Computed values

With r²SCAN+D3, we obtain for GaPt2Zr2Sb (Pmn21, No. 31) a D_calc of 10.34 g/cc and an energy above the lowest-energy combination of other phases of -91 meV per atom.

With r²SCAN+U, we obtain for MnLi2F4 (Imma, No. 74) a D_calc of 3.13 g/cc and an energy above the lowest-energy combination of other phases of 46 meV per atom.

Calculations on NaC2N3 (C2, No. 5) with r2SCAN yield a D_calc of 2.14 g/cc, an energy above the lowest-energy combination of other phases of 32 meV per atom and a crystal binding energy relative to isolated atoms of 5.33 eV atom⁻¹.

With r²SCAN+rVV10, we obtain for Rb3(OH)3·2H2O (P1, No. 1) a D_calc of 3.15 g/cc and a crystal binding energy relative to isolated atoms of 3.55 eV atom⁻¹.

Calculations on GaInBa (P63/mmc, No. 194) with r2SCAN yield a D_calc of 5.46 g/cc, an energy above the lowest-energy combination of other phases of 48 meV per atom, a crystal binding energy relative to isolated atoms of 2.99 eV atom⁻¹ and a D(E_F) of 0.54 per eV per atom.

Calculations on Fe3O4 (Cmcm) with r2SCAN yield a D_calc of 5.72 g/cc, an energy above the lowest-energy combination of other phases of 111 meV per atom, a crystal binding energy relative to isolated atoms of 5.15 eV atom⁻¹ and a D(E_F) of 0.24 per eV per atom. In the lab, Fe3O4 (Fd-3m) shows a density of 5.2 g/cm³ (293 K) and a cohesive energy of 4.97 eV per atom.

With PBE, we obtain for PdMg (P4/mmm, No. 123) a D_calc of 6.72 g/cc, an energy above the lowest-energy combination of other phases of -132 meV per atom, a crystal binding energy relative to isolated atoms of 3.33 eV atom⁻¹ and a D(E_F) of 0.32 per eV per atom.

With r²SCAN+U, we obtain for TiLiO2 (Fddd, No. 70) a D_calc of 3.95 g/cc and an energy above the lowest-energy combination of other phases of 7 meV per atom. Experiment gives TiLiO2 (Fm-3m) a density of 3.8 g/cm³ (powder, cubic, disordered Li and Ti).

With r²SCAN+rVV10, we obtain for AlZnSbTe (Pmc21, No. 26) a D_calc of 4.95 g/cc, an energy above the lowest-energy combination of other phases of 9 meV per atom and a crystal binding energy relative to isolated atoms of 3.06 eV atom⁻¹.

With r2SCAN, we obtain for YbNa3F6 (R-3, No. 148) a D_calc of 4.01 g/cc, an energy above the lowest-energy combination of other phases of 53 meV per atom and a crystal binding energy relative to isolated atoms of 4.45 eV atom⁻¹.

With r2SCAN, we obtain for HgBaO2 (P6322, No. 182) a D_calc of 7.25 g/cc, an energy above the lowest-energy combination of other phases of 48 meV per atom and a crystal binding energy relative to isolated atoms of 3.78 eV atom⁻¹.

With r2SCAN, we obtain for NiCo9 (P-3m1, No. 164) a D_calc of 9.13 g/cc, an energy above the lowest-energy combination of other phases of 14 meV per atom, a crystal binding energy relative to isolated atoms of 4.71 eV atom⁻¹ and a D(E_F) of 0.79 per eV per atom.

With r²SCAN+rVV10, we obtain for VNaSi2O6 (C2/c, No. 15) a D_calc of 3.56 g/cc, an energy above the lowest-energy combination of other phases of -45 meV per atom and a crystal binding energy relative to isolated atoms of 6.16 eV atom⁻¹.

Calculations on Cr2CaAs2 (I4/mmm, No. 139) with r2SCAN yield a D_calc of 5.03 g/cc, an energy above the lowest-energy combination of other phases of 36 meV per atom, a crystal binding energy relative to isolated atoms of 3.61 eV atom⁻¹ and a D(E_F) of 0.48 per eV per atom.

With r2SCAN, we obtain for IrRhTi (Pnma, No. 62) a D_calc of 13.20 g/cc, an energy above the lowest-energy combination of other phases of 55 meV per atom, a crystal binding energy relative to isolated atoms of 6.52 eV atom⁻¹ and a D(E_F) of 0.65 per eV per atom.

With r²SCAN+rVV10, we obtain for Mn4LiAsTe3 (Pmmn, No. 59) a D_calc of 4.93 g/cc, an energy above the lowest-energy combination of other phases of 83 meV per atom, a crystal binding energy relative to isolated atoms of 3.44 eV atom⁻¹ and a D(E_F) of 0.37 per eV per atom.

With r²SCAN+rVV10, we obtain for K3YF6 (Fm-3m) a D_calc of 2.72 g/cc, an energy above the lowest-energy combination of other phases of 121 meV per atom and a crystal binding energy relative to isolated atoms of 4.76 eV atom⁻¹.

Calculations on AlNa3P2 (Ibam, No. 72) with LAK yield a D_calc of 1.98 g/cc and an energy above the lowest-energy combination of other phases of -70 meV per atom. Experimentally, it has a density of 1.94 g/cm³ (orthorhombic, X-ray density).

With r2SCAN, we obtain for TiVS2 (P-6m2) a D_calc of 4.59 g/cc, an energy above the lowest-energy combination of other phases of 160 meV per atom, a crystal binding energy relative to isolated atoms of 5.14 eV atom⁻¹ and a D(E_F) of 0.44 per eV per atom.

Calculations on Ti3V2Sb3 (P63/mcm) with PBEsol yield a D_calc of 7.30 g/cc and a D(E_F) of 1.12 per eV per atom.

Calculations on InAcSrO4 (P21/c, No. 14) (NM calculation) with r2SCAN yield a D_calc of 7.09 g/cc and a crystal binding energy relative to isolated atoms of 5.48 eV atom⁻¹.

Calculations on Ti2Ca5N6 (Cm, No. 8) with r2SCAN yield a D_calc of 3.10 g/cc and a crystal binding energy relative to isolated atoms of 5.14 eV atom⁻¹.

With r²SCAN+U, we obtain for MoCuF8 (P21, No. 4) a D_calc of 3.54 g/cc and an energy above the lowest-energy combination of other phases of 35 meV per atom.

Calculations on KPO3 (R3m, No. 160) with r2SCAN yield a D_calc of 2.45 g/cc, an energy above the lowest-energy combination of other phases of 61 meV per atom and a crystal binding energy relative to isolated atoms of 4.94 eV atom⁻¹. Experimentally, KPO3 (phase not stated) has a density of 2.393 g/cm³.

Calculations on MnPtC2N2 (I-4m2, No. 119) with r2SCAN yield a D_calc of 6.21 g/cc, a crystal binding energy relative to isolated atoms of 5.53 eV atom⁻¹ and a D(E_F) of 0.028 per eV per atom.

Calculations on Cu2Co3La (P6/mmm, No. 191) with r2SCAN yield a D_calc of 8.21 g/cc, an energy above the lowest-energy combination of other phases of 58 meV per atom, a crystal binding energy relative to isolated atoms of 4.36 eV atom⁻¹ and a D(E_F) of 0.35 per eV per atom.

Calculations on CoRbCl3 (Pm-3m, No. 221) with r²SCAN+rVV10 yield a D_calc of 3.62 g/cc, an energy above the lowest-energy combination of other phases of 9 meV per atom and a crystal binding energy relative to isolated atoms of 3.54 eV atom⁻¹.

Calculations on Li9Pd2O4F5 (Immm) with r²SCAN+rVV10 yield a D_calc of 3.97 g/cc, an energy above the lowest-energy combination of other phases of 12 meV per atom and a crystal binding energy relative to isolated atoms of 4.31 eV atom⁻¹.

With r²SCAN+U, we obtain for FeMnO2 (P-4m2, No. 115) a D_calc of 4.70 g/cc.

Calculations on RuBe2 (P63/mmc) with r2SCAN yield a D_calc of 6.97 g/cc, a crystal binding energy relative to isolated atoms of 4.97 eV atom⁻¹ and a D(E_F) of 0.61 per eV per atom.

With r²SCAN+rVV10, we obtain for Rb2SeBr6 (Fm-3m, No. 225) a D_calc of 4.23 g/cc, an energy above the lowest-energy combination of other phases of -87 meV per atom and a crystal binding energy relative to isolated atoms of 2.53 eV atom⁻¹.

With PBE, we obtain for Na2BeCl4 (Fd-3m) a D_calc of 2.12 g/cc, an energy above the lowest-energy combination of other phases of 74 meV per atom and a crystal binding energy relative to isolated atoms of 3.29 eV atom⁻¹.